Computed values

r²SCAN run on SrLaMgSbO₆ (#4) finished: volume = 12.7 Å³/atom
r²SCAN run on Pt₇Ga (#225) finished: net moment = 0.00 μB/atom
r2SCAN+rVV10 run on Hg₈Cd₇PtTe₈Se₈ (#1) finished: bulk modulus = 38 GPa
r²SCAN run on Sc₃HfSi₈ (#25) finished: mean energy of a set of vacancies = 1.55 eV
r²SCAN run on ZrSnO₄ (#65) finished: volume = 12.5 Å³/atom
r²SCAN run on YNiAl₅ (#123) finished: net moment = 0.00 μB/atom
RPBE run on Zr₃O(112̄1) surface (#182) finished: adsorption energy of H by RPBE = -1.06 eV
r²SCAN run on Sc₆FeAs₂ (#189) finished: density = 4.39 g/cm³, energy above competing phases = 23 meV/atom, cohesive energy = 4.58 eV/atom, states at Fermi level = 0.77 per eV per atom
HSE06 run on AgMn₄O₈ (#87) finished: volume = 10.6 Å³/atom
r²SCAN run on La₃Rh₄Si₄ (#71) finished: net moment = 0.00 μB/atom
r2SCAN+rVV10 run on Ta₆ReAu (#123) finished: shear modulus = 79 GPa, Young's modulus = 213 GPa
r²SCAN run on LaMg₆Ge₂(112) surface (#123) finished: surface energy = 0.78 J/m2
r²SCAN run on ZrCrSi(101) surface (#62) finished: surface energy = 2.12 J/m2
r²SCAN run on Zr₃Pd₄(43̄1̄1) surface (#148) finished: surface energy = 1.72 J/m2
r2SCANh run on Sr3BiN (Pm-3m) finished: volume = 28.4 Å³/atom
r²SCAN run on CoNiSi₃ (#186) finished: mean energy of a set of vacancies = 1.86 eV
r2SCAN+rVV10 run on chalcostibite copper antimony disulfide(010) surface finished: surface energy = 0.44 J/m2
r2SCAN+rVV10 run on Ta4Ru (I4/m), (121) surface finished: work function = 4.74 eV
HSE06+D3 run on BaHoAgS3 (C2/m) finished: volume = 23.3 Å³/atom
r²SCAN run on Na₅Sn₂ (#166) finished: net moment = 0.00 μB/atom
PBEsol run on InZr₄N₃ (#194) finished: calculated band gap = 0.00 eV
r²SCAN run on Fe₁₃Co₃ (#123) finished: energy of formation = -0.10 eV/atom
r2SCAN+rVV10 run on NaBaScSi₂O₇ (#11) finished: shear modulus = 50 GPa, Young's modulus = 129 GPa
r²SCAN run on TiNbB₄ (#191) finished: shear modulus = 248 GPa, Young's modulus = 573 GPa